Simulation summary

Crystal & Symmetry & experimental value & Method & Result \\
\hline
Cu5Na2S5 & P-6m2 & - & r2SCAN & ρ_calc 4.27 g cm⁻³; ΔE vs. competing phases 26 meV/atom; E_coh 3.59 eV atom⁻¹; density of states at the Fermi energy 0.22 per eV per atom \\
InF3 & R-3c & density = 4.39 g/cm³ (hexagonal, 298 K) & r²SCAN+U+rVV10 & ρ_calc 5.11 g cm⁻³ \\
SiC & Pbca & SiC (3C, F-43m): cohesive energy = 1239.9 kJ/mol, or 6.4254 eV per atom (298 K, enthalpy of atomisation from thermochemical data); SiC (phase not stated): density = 3.17 g/cm³ (293 K) & PBE & ρ_calc 3.04 g cm⁻³; ΔE vs. competing phases 87 meV/atom; E_coh 6.33 eV atom⁻¹ \\
eta-Mn3N2 & - & - & r2SCAN & ρ_calc 6.05 g cm⁻³; ΔE vs. competing phases -71 meV/atom; E_coh 4.44 eV atom⁻¹; density of states at the Fermi energy 0.28 per eV per atom \\